Task: estimate the r2SCAN result for the complex formed by As incorporated on the Si sublattice and vanadium incorporated on the Si sublattice in 4H-silicon carbide in P6₃mc, no. 186 (in its lowest form at each charge) (remark: not checked against measurements).
Answer: relaxation volume (charge 0) 7.9 Å³, slope of the formation energy with tensile biaxial strain in the (001) plane (charge 0) -231 meV/%, slope of the formation energy with tensile strain under uniaxial stress along [100] (charge 0, minimum over orientations) -93 meV/% and slope of the formation energy with tensile strain under uniaxial stress along [100] (charge 0, maximum over orientations) -92 meV/%

Task: estimate the PBEsol on HSE06 geometries result for a Be interstitial (Beᵢ) in Si (silicon) (charge +1, spin 1/2, about D3d symmetry, nucleus: Si with 4 Si at 2.35 to 2.36 Å, 5.25 Å from the atom with the most spin, mean of 6 alike).
Answer: net spin on the atom (in its Voronoi cell) 0.006 electrons

Q: What does LC-ωPBE-D3(BJ)/SMD//B3LYP-D4 give for the Ge-Ge bond-breaking attack of NH₂O⁻(aq) on the Ge(GeH₃)₂(OH)-GeH₃ cluster model of germanium (3 further explicit waters, etchant at 1 mol/L, an alternative to the lowest path found, associative path) (remark: this method missed its lab check; ωB97M-V's barriers for Ge and SiGe are far above those from measured etch rates)?
A: The Gibbs energy barrier at 25 °C (largest rise from the reactants or any minimum reached first) is 94.4 kJ/mol.

Q: What does rev-vdW-DF2 with HSE06 band edges give for Ti incorporated on the Sb sublattice (TiSb) in BiSbTe₃ in P2/m, no. 10 (an ordered alloy, with the pure elements as reservoirs) (remark: an unsure finite-size correction; not checked against measurements)?
A: The formation energy with Fermi level in mid gap is -1.08 eV and the most stable charge with Fermi level in mid gap is 1 e.

Task: estimate the r2SCAN+rVV10 result for the band of the rock of CH3 bonded to Si (the highest in wavenumber of 3 such; 3 modes per cell) at the reacting site after the step SiMe3(NMe2) → SiMe3* + NMe2* on bare copper (111) substrate (0.9 nm² cell) (remark: not checked against measurements; the product may have lower forms).
Answer: infrared intensity (per cell, field normal to the surface) 41 km/mol

Q: What does optB88-vdW//rev-vdW-DF2 give for acac-covered Pt(111) (1.69 nm² cell, acac: acetylacetonate) (remark: not checked against measurements)?
A: The mean formation energy per adsorbate (4.1 per nm², against CH4(g), H2O(g) and H2(g)) is 5.11 eV and the mean formation energy per adsorbate (5.3 per nm², against CH4(g), H2O(g) and H2(g)) is 5.46 eV.

Q: What does HSE06 give for N_O point defect close to the interface of amorphous HfO₂ on amorphous InGaZn₄O₇ (2.9 Å into the amorphous InGaZn4O7 from interface 2, at a site bonded to 1 Ga + 3 Zn) (remark: one site in one model; the glass itself may hold the carrier; includes a wider rearrangement of the stack; not converged with the cell's size; its depth differs with its charge; this method missed its lab check; includes rebonding)?
A: The mass-weighted displacement ΔQ between the charge states (+3/-1) is 24.0 amu^½ Å.

Q: What does RPBE//r2SCAN+rVV10 give for the reaction O-H* + Ga2Cl6 → O-Ga2Cl5* + HCl (first ligand exchange) on hydroxylated alpha-Al₂O₃ (0001) surface with 15.3 bridging OH groups per square nanometre (1.37 nm² cell) (remark: not checked against measurements; other bonds change too)?
A: The reaction energy (from the separated reactants to the separated products) is 0.26 eV, the reaction energy (from the separated reactants to the adsorbed products, before desorption) is 0.07 eV and the desorption energy of the gaseous product is 0.19 eV.

Task: estimate the DD-r2SCAN result for the Hf-vacancy pair (HfIn–VGa) in InGaZnO₄ (IGZO) in P2/m, no. 10 (with its cations ordered, on the In site with 6 O neighbours at a mean 2.19 Å, net spin 2 μB at charge 0 and 1 μB at charge -1) (remark: one charge is never the lowest (negative U); such barriers missed their lab check, and real ones can be far lower).
Answer: Marcus capture barrier (electron capture at charge 0) 0.26 eV and Marcus capture barrier (hole capture at charge -1) 0.06 eV

Task: estimate the HISS result for Zn_Hf point defect close to the interface of amorphous HfO₂ on amorphous InGa₃Zn₂O₈ (1.3 Å into the amorphous HfO2 from interface 2, at a site bonded to 6 O) (remark: one site in one model; shallow levels aren't counted).
Answer: stable charge with the Fermi level at the VBM of amorphous InGa3Zn2O8 2 e and stable charge with the Fermi level at the CBM of amorphous InGa3Zn2O8 -2 e

Task: estimate the HSE06 result for Pb incorporated on the Zr sublattice (PbZr) in monoclinic zirconium dioxide (charge +1, spin 1/2, about C1 symmetry, nucleus: O with 3 Zr at 2.06 to 2.14 Å, 4.94 Å from the atom with the most spin).
Answer: principal ¹⁷O hyperfine value (smallest in size) 0.44 MHz, principal ¹⁷O hyperfine value (middle in size) 0.70 MHz, principal ¹⁷O hyperfine value (largest in size) -10.3 MHz and core-polarization part of the isotropic ¹⁷O hyperfine coupling 3.04 MHz

Q: What does r2SCAN+rVV10 give for HfO₂ (polar orthorhombic Pca2₁) doped with La on 6.25% of the cation sublattice and charge-balanced by vacancies on 1.56% of O sites ((001) film at 0% biaxial strain, one quasi-random Hf30La2O63 cell, lowest unconstrained path found for polarization reversal in 32 formula units) (remark: not checked against measurements)?
A: The switching barrier is 38.2 meV per formula unit.